Simulation summary

tetragonal Be1 Cd1 Pb1 S4 Zn1 in #82 was studied in PET-OMat-S (machine-learned potential) (remark: doubtful: the cell and its end members may not have kept one structure), where its mixing energy relative to BePbZn2S4 and BePbCd2S4 in the I-42m structure equals -5.477 meV/atom.